Computed values

Calculations on MgRhBi intermetallic [Pnma] with r²SCAN+rVV10 yield a density of 8.95 g/cm³, an energy above competing phases of 133 meV/atom, a cohesive energy of 3.63 eV/atom and a states at Fermi level of 0.52 per eV per atom.
With DFT-r2SCAN, we obtain for Ag2B4O7 [Fdd2] (temperature: 300) a lattice thermal conductivity in its best direction at 300 K by the Boltzmann equation in r2SCAN of 1.19 W/(m K), a mean lattice thermal conductivity with one isotope of each element at 300 K by the Boltzmann equation in r2SCAN of 0.97 W/(m K), a share of the heat-carrying phonons' scattering that is by four-phonon collisions at 300 K by the Boltzmann equation in r2SCAN of 13.1 %, a free path beyond which half of the heat is carried at 300 K by the Boltzmann equation in r2SCAN of 0.8 nm, a lattice thermal conductivity along a at 300 K by the Boltzmann equation in r2SCAN of 1.04 W/(m K) and a lattice thermal conductivity along b at 300 K by the Boltzmann equation in r2SCAN of 1.19 W/(m K).
Calculations on yttrium cobalt carbide (YCoC) [P42/mmc] with DFT-r2SCAN yield a largest atomic moment of 1.34 μB, a magnetisation of 0.00 T, a size of the spin polarisation at Fermi level of 0.00 % and a lead of parallel spins over the best other order of -70 meV per magnetic atom.
Experimentally, V2O5 (orthorhombic, Pmmn) has a density of 3.36 g/cm³. Calculations on vanadium oxide (V2O5) [Pnma] with r²SCAN+D4 yield a density of 3.44 g/cm³.
With DFT-r2SCAN, we obtain for LuZrCo4 intermetallic [F-43m] a mean linear thermal expansion at 300 K in the full quasi-harmonic approximation by r2SCAN of 10.3 10⁻⁶/K and a share of the positive part of the expansion at 300 K that modes with a negative Grüneisen parameter cancel, by r2SCAN of 0.00 %.
With HSE06 with spin-orbit coupling where it matters, we obtain for lithium beryllium antimonide (LiBeSb) [P63mc] a mean electron mass of 0.40 electron masses.
Calculations on neodymium lutetium scandium oxide (NdLuSc2O6) [Pmn21] with DD-RSH-CAM (remark: 4f levels left out) yield a calculated excess of the least direct gap over the band gap by DD-RSH-CAM of 0.07 eV.
With DFT-HSE06, we obtain for gallium oxide (Ga3O4) [C2/m] a calculated band gap of 3.57 eV.
With r²SCAN+rVV10, we obtain for Zr3SeS5(101) [Pnma] (remark: perhaps lowered by a distortion) a surface energy of 0.27 J/m².
Calculations on Zn4GeO6 [P3] with DFT-HSE06 yield a calculated least direct gap of 3.39 eV, a calculated band gap with spin-orbit coupling of 3.39 eV, a density of 4.88 g/cm³ and an energy above competing phases of 42 meV/atom.
Calculations on magnesium indium tin phosphide (MgIn3SnP5) [P1] with r²SCAN+rVV10 yield a volume of 25.2 Å³ per atom.
With AMSET without the carriers' screening of phonons (r²SCAN's bands fitted to HSE06's, with spin-orbit coupling), we obtain for Se8S [P2/c] (temperature: 600, bands: hse06, carriers: holes, doping: 19) a Seebeck coefficient with 10¹⁹ holes per cm³ at 600 K by AMSET of 381 μV/K.
With DFT-HSE06, we obtain for lanthanum zinc oxide (La2ZnO4) [Pnma] a calculated least direct gap of 4.40 eV, a density of 5.60 g/cm³ and an energy above competing phases of 36 meV/atom.
Calculations on yttrium aluminum sulfide (YAlS3) [Ama2] with r²SCAN+rVV10 yield an energy of formation of -1.79 eV per atom.
Calculations on Lu2Zr3O9 [P-1] with DFT-r2SCAN (remark: without LO-TO splitting) yield a top optical phonon of 841 cm⁻¹.
With DFT-r2SCAN, we obtain for LaGeAsO6 [P312] (temperature: 300) a lattice thermal conductivity in its best direction at 300 K by the Boltzmann equation in r2SCAN of 11.31 W/(m K), a mean lattice thermal conductivity with one isotope of each element at 300 K by the Boltzmann equation in r2SCAN of 10.16 W/(m K), a share of the heat-carrying phonons' scattering that is by four-phonon collisions at 300 K by the Boltzmann equation in r2SCAN of 4.0 %, a free path beyond which half of the heat is carried at 300 K by the Boltzmann equation in r2SCAN of 23.5 nm, a lattice thermal conductivity along a at 300 K by the Boltzmann equation in r2SCAN of 11.31 W/(m K) and a lattice thermal conductivity along b at 300 K by the Boltzmann equation in r2SCAN of 11.31 W/(m K).
With r²SCAN+rVV10, we obtain for CuMg2InTe4 [I-42m] a bulk modulus of 44 GPa.
With DFT-HSE06, we obtain for TaTiAgBaO6 [F-43m] (remark: without LO-TO splitting) a top optical phonon of 872 cm⁻¹.
Calculations on zinc platinum oxide (ZnPtO3) [R3c] with DFT-r2SCAN yield a bulk modulus of 219 GPa.
With r²SCAN+rVV10, we obtain for CuGaGe2P4 [I-42m] a volume of 19.2 Å³ per atom.
With DFT-r2SCAN, we obtain for a (10-12)-oriented surface of cesium bismuth vanadium oxide (Cs3Bi2V3O12) [P63] a surface energy of 0.30 J/m².
Calculations on lanthanum tantalum vanadium oxide (La3TaV2O9) [P21/c] (gap: own, wavelength: 589, thickness: 50) with r²SCAN+U with independent particles and r²SCAN+U's gap yield a spread of the onset of absorption between polarisations of 0.02 eV, an absorption coefficient at 589 nm of 26.99 per μm, a limiting solar efficiency of a film 50 nm thick of 17.3 % and an electronic permittivity by independent particles of 6.11.
With HSE06+D3, we obtain for sodium indium gallium selenide (NaIn2GaSe3) [Pnnm] a volume of 24.2 Å³ per atom.
Calculations on a (10-1)-oriented surface of scandium sulfide (Sc2S3) [C2/m] with DFT-r2SCAN yield an ionization potential of 6.24 eV.